Computed values

According to rev-vdW-DF2, an adlayer of NH3 on Ir(111) (1.03 nm² cell) has a work function (3.9 per nm²) of 2.85 eV, a mean Bader charge per adsorbate (3.9 per nm²) of 0.14 e, a work function (4.8 per nm²) of 2.62 eV, a mean Bader charge per adsorbate (4.8 per nm²) of 0.10 e, a work function (5.8 per nm²) of 2.46 eV and a mean Bader charge per adsorbate (5.8 per nm²) of 0.07 e.
At the rev-vdW-DF2 level, Hf substituting for one Ti atom at a depth of 4.5 Å in Ti(0001) (remark: this method missed its lab check on pure metals; magnetic, but relaxed without spin) shows a substitution energy (Hf taken from solid Hf, Ti returned to solid Ti) of 0.12 eV.
At the ωB97M-V//ωB97X-D3(BJ) level, gaseous GeMeCl (name: chloro(methyl)germanium) shows a ground-state spin multiplicity of 1.
According to optB88-vdW//rev-vdW-DF2, the reaction TiBr3* → TiBr2* + Br* on Si-terminated C54-TiSi2(111) (remark: this method puts whole depositions too far uphill) has a reaction energy (each species adsorbed separately) of -0.06 eV.
According to BEEF-vdW on rescaled rev-vdW-DF2 geometries, the chlorine atom adsorbed on the (111) surface of copper (2.0 Cl atoms/nm², most stable site) (remark: the same calculation in rev-vdW-DF2 missed its lab check on pure metals) has an adsorption energy (Cl taken from gaseous HCl minus ½ H2, negative if exothermic) of -0.99 eV.
According to DLPNO-CCSD(T)/CBS//B3LYP-D4 plus ωB97M-V/SMD solvation with no outer waters, the reaction [WOF₆]²⁻ + HF ⇌ [WF₇(OH)]²⁻ in aqueous solution (remark: not checked against measurements, and ωB97M-V/SMD's mean absolute error on binding constants is 8.1 log units) has a log10 of the equilibrium constant at 25 °C of -21.5.
According to DFT-r2SCAN, interstitial silicon in rhodium silicide RhSi in P2₁3 (remark: not checked against measurements; its lowest form is Si on Rh's site plus Rh interstitial) has an effective formation energy (stoichiometric crystal at 300 °C) of 4.91 eV and a binding energy (positive if they attract) (Si on Rh's site and Rh interstitial) of 2.99 eV.
According to LAK on r2SCAN geometries, a Ga atom (bonded to 4 O; 2.65 Å from the defect) at an O vacancy (charge +2; the missing O was bonded to 3 Ga; nearest metals Ga at 2.1 Å, Ga at 2.6 Å, Ga at 2.7 Å, Ga at 3.1 Å and Ga at 3.4 Å) in amorphous In-Ga oxide (In:Ga = 1:5) (remark: such values missed their lab check; a learned potential made the glass; includes a lasting rearrangement of the glass) has a quadrupole coupling C_Q of ⁷¹Ga of 14.5 MHz.
At the DD-RSH-CAM level, interstitial Ti in α-Ga2O3 in R-3c (remark: a lower state may be missing; the guest may have taken a host atom's site; a further charge may be stable; this method missed its lab check) shows a highest stable charge of 4 e.
At the PBEsol (partly with r2SCAN force constants) + T-matrix and Boltzmann transport level, an oxygen interstitial in gallium nitride GaN (neutral, 1e20 defects/cm³, 300 K, relaxation-time approximation) (remark: the same calculation in r2SCAN missed its lab check; rough, as an atom is too loosely held to be harmonic) shows a phonon frequency (below which 50% of the heat is carried) of 3.5 THz and a phonon mean free path (below which 50% of the heat is carried) of 140 nm.
According to DFT-r2SCAN, an O vacancy near the interface of HfO2/SiO2 on Si0.75Ge0.25(001) strained to Si (2.2 Å into the amorphous SiO2 from interface 1, the upper (001) face of Si0.75Ge0.25 against SiO2, at a site bonded to 2 Si) (remark: one site in one model; one charge is only metastable; not converged with the cell's size; the same calculation in HSE06 missed its lab check) has a transition level above valence band of Si0.75Ge0.25 (+2/+1) of -1.44 eV and a transition level above valence band of Si0.75Ge0.25 (+1/0) of -1.32 eV.
At the PBE0-D3(BJ)//ωB97X-D3(BJ) level, the gas-phase dissociative ionization e⁻ + EtCOOH → CH3CH2CO2⁺ (rearranged) + H + 2 e⁻ (parent molecule: propionic acid) shows a thermochemical threshold energy at 0 K of 11.67 eV.
At the scalar-relativistic CCSD(T) level, a pair of neutral Si and Sb atoms in vacuum (lowest electronic state found, relative to the separate atoms) (remark: not checked against measurements) shows an interaction energy (0.7 Å apart) of 485.2 eV, an interaction energy (0.8 Å apart) of 294.6 eV, an interaction energy (0.9 Å apart) of 182.3 eV, an interaction energy (1 Å apart) of 116.6 eV, an interaction energy (1.1 Å apart) of 76.76 eV and an interaction energy (1.2 Å apart) of 51.43 eV.
At the ωB97M-V//PBE0-D3(BJ) level, the gas-phase reaction HiPr-amd → CH3CH(CH3)NC(CH3)NC(CH3)CH3 + H2 (HiPr-amd: N,N'-diisopropylacetamidine) (remark: this method missed its lab check on main-group barriers) shows an activation enthalpy at 298 K (one step) of 229.0 kJ/mol.
According to ωB97M-V//r2SCAN+rVV10 with a CCSD(T) cluster correction, the reaction Si-H* + SiMe3(NC4H8) → Si-SiMe3* + pyrrolidine (ligand exchange on a hydrogen-ended surface) on H-covered Si(100)-(2×1) at 1 ML (one H per dimer atom) (1.18 nm² cell) (remark: not checked against measurements) has an activation barrier (from the adsorbed state) of 1.28 eV, a transition-state energy (relative to the separated reactants) of 0.68 eV, a reverse barrier (from the adsorbed products) of 0.99 eV and an overall barrier (largest rise from any state to a later one, desorption included) of 1.28 eV.
According to DFT-r2SCAN, arsenic-site fluorine in gallium arsenide GaAs (charge +2, atom: As with 4 Ga at 2.39 to 2.49 Å, 4.7 Å from the defect) has a Bader charge of As (ground state) of -0.65 e and a change in the Bader charge of As (from the perfect crystal) of 0.02 e.
At the PBE0-D3(BJ)//ωB97X-D3(BJ) level, the gas-phase dissociative ionization e⁻ + SnF4(OMe2) → SnF4 + Me2O⁺ + 2 e⁻ (remark: not checked against measurements) shows a thermochemical threshold energy at 0 K of 10.42 eV.
At the DFT-PBEsol level, B on Zr's site in monoclinic ZrO2 in P21/c (charge -1, B relaxed off the site, like an interstitial beside a vacancy) shows a distance from B to O (the nearest O among the neighbors of B and of its starting site) of 1.37 Å, a stretching force constant between B and O (the nearest O among the neighbors of B and of its starting site) of 24.9 eV/Å², a distance from B to O (the 2nd nearest O among the neighbors of B and of its starting site) of 1.38 Å, a stretching force constant between B and O (the 2nd nearest O among the neighbors of B and of its starting site) of 22.4 eV/Å², a distance from B to O (the 3rd nearest O among the neighbors of B and of its starting site) of 1.41 Å and a stretching force constant between B and O (the 3rd nearest O among the neighbors of B and of its starting site) of 19.3 eV/Å².
According to DD-r2SCAN, oxygen-site arsenic in monoclinic HfO₂ in P2₁/c (on the O site with 4 Hf neighbours at a mean 2.20 Å, net spin 0 μB at charge +5 and 1 μB at charge +4, in a metastable form at charge +5) (remark: it has rearranged away from the named sites; one charge is never the lowest (negative U); an unsure charge correction) has a mass-weighted displacement ΔQ between the charge states (+5/+4) of 7.50 amu^½ Å and a largest displacement of an atom between the charge states (+5/+4) of 0.58 Å.
According to HISS, a-In-Ga-Zn-O (In:Ga:Zn = 5:1:6) containing an F_i defect (at a site where it rests at charge -1 as a fluoride ion, with F bonded to Ga at 2.02 Å, In at 2.32 Å, Zn at 2.46 Å, Fermi level at the conduction band minimum, against ½F2) (remark: a learned potential made the glass; not checked against measurements; one site in one model; includes a lasting rearrangement of the glass) has a formation energy (charge -1) of -3.72 eV.
At the DFT-PBEsol level, atomic site-swapping disorder in Al₅Mo intermetallic in R3̄c (long-range order parameter -0.01, where 1 is ordered and 0 random) (remark: a cell changed shape, which a film might not allow) shows a density of states at the Fermi level of 0.48 states/(eV atom) and an energy above the perfect crystal of 0.156 eV/atom.
At the RPBE//rev-vdW-DF2 level, the surface reaction AlBrCl₃* → AlCl₃* + Br* on the Al-terminated γ-TiAl(110) surface (remark: this method puts whole depositions too far uphill) shows a reaction energy (each species adsorbed separately) of -0.45 eV.
At the DFT-HSE06 level, a titanium-site vacancy in antiferrodistortive SrTiO₃ (charge -1, spin 1/2, about C1 symmetry, nucleus: Sr with 12 O at 2.50 to 2.94 Å, 2.5 Å from the atom with the most spin) (remark: this charge is never the stable one; the state is in doubt; some of the distortion may be the host's own; the sign means little, as η is near 1) shows a quadrupole coupling eQVzz/h of ⁸⁷Sr of -21.5 MHz and a field-gradient asymmetry η of 0.90.
At the r2SCAN+rVV10 level, lone silver atom on a free-standing one-layer 1H-WS₂ membrane with one vacant S column (two S atoms missing) (remark: not checked against measurements) shows a barrier to pass through the sheet from where it lands of 5.05 eV.